With r2SCAN+rVV10, we obtain for Tl2HgSnTe4 (space group I-42m, No. 121) a volumetric mass density of 7.85 g/cc, a signed distance to the hull of all other phases (positive above) of -15 meV/atom and a cohesive energy per atom of 2.63 eV/atom.